Calculated properties

Experimentally, unstrained MgSiO3 (enstatite, Pbca) has a band gap of 8.8 eV (300 K, normal-incidence specular reflectance). HSE predicts that akimotoite (MgSiO3) in R-3 (+3% uniaxial strain along [0001]) has a computed smallest direct gap of 7.963 eV.
r²SCAN-L predicts that GeSi$_2$C$_3$ in P3m1 has a computed smallest direct gap of 3.305 eV.
HSE gives Rb$_2$LiBi in Cmcm a computed smallest direct gap of 0.993 eV.
MS1 predicts that thortveitite (scandium disilicate) in C2/m ((001) plane strained biaxially by +1.2%) has a computed smallest direct gap of 5.104 eV.
Measurements on B6Si (Pnnm) find a band gap of 0.5 eV (approximate). HISS gives B$_6$Si in R$\bar{3}$m (remark: doubtful) a computed smallest direct gap of 0.429 eV.
HSE predicts that RbBaSrO6Br in R3m (on the lattice of RbBaSrO6I) has a computed smallest direct gap of 2.544 eV.
LDA predicts that CdB$_2$GeO$_6$ in R$\bar{3}$ has a computed smallest direct gap of 3.781 eV.
HSE predicts that Pb$_2$HfSnO$_6$ in Imm2 has a computed smallest direct gap of 3.214 eV.
DD-RSH-CAM gives Rb$_3$TlCl$_4$ in I4/mmm (under biaxial strain of +3% in the (100) plane, other dimensions fixed) a computed smallest direct gap of 6.714 eV.
HSE predicts that AlB3P2Sb2 in Cmm2 (at 6 GPa) (remark: doubtful) has a computed smallest direct gap of 0.348 eV.
GGA-PBEsol predicts that PbGe$_3$O$_8$ in P2/m has a computed smallest direct gap of 0.429 eV.
HSE gives In2GaP3 in P3m1 (-2.25% biaxial strain in the (0001) plane, other dimensions held) a computed smallest direct gap of 1.605 eV.
Measurements on SnS (orthorhombic, Pnma) find a smallest direct gap of 1.3 eV (bulk). HSE gives SnS (tin monosulfide) in P3m1 a computed smallest direct gap of 1.831 eV.
rSCAN gives KBrCl$_2$ in P6$_3$/mmc a computed smallest direct gap of 2.625 eV.
LDA gives PbMg$_4$SeTe$_4$ in I4/mmm a computed smallest direct gap of 0.670 eV.
HSE predicts that Ba$_2$Mg$_2$As$_2$O in I4/mmm has a computed smallest direct gap of 1.022 eV, a hole mass (harmonic mean over directions) of 0.468 m_e, a shear modulus (Hill average) of 32.64 GPa, a Young's modulus (Hill average) of 78.40 GPa, an elastic constant C11 of 98.08 GPa and an elastic constant C12 of 44.67 GPa.
r²SCAN predicts that ordered In$_{0.25}$Al$_{0.75}$Sb in Cm has a computed smallest direct gap of 1.363 eV.
HSE gives CsLiO in P4/nmm a computed smallest direct gap of 2.998 eV.
As measured, NaSbSe2 (Fm-3m) has a band gap of 1.3 eV (298 K, approximate). GLLB-SC predicts that NaSbSe$_2$ in R$\bar{3}$m has a computed smallest direct gap of 1.688 eV.
GW (G0W0 from HSE06) predicts that BaZrAs$_2$O$_8$ in C2/m (constrained to the BaTiAs$_2$O$_8$ lattice) has a computed smallest direct gap of 7.300 eV.
HSE12+SOC gives KCuF$_2$ in I$\bar{4}$2d a computed smallest direct gap of 2.647 eV and a hole mass (harmonic mean over directions) of 6.663 m_e.
GGA-PBEsol gives BaZnTe2O7 in Ama2 (-1% biaxial strain in the (001) plane) a computed smallest direct gap of 1.871 eV.
rev-vdW-DF2+U predicts that Mg2Zn3S4Se in R3m (on the lattice of Mg2Cd3S4Se) has a computed smallest direct gap of 1.311 eV.
HSE gives ordered Ba<sub>0.5</sub>Sr<sub>0.5</sub>SO<sub>3</sub> in R-3, No. 148 (on the lattice of BaSrSe2O6) a computed smallest direct gap of 5.932 eV.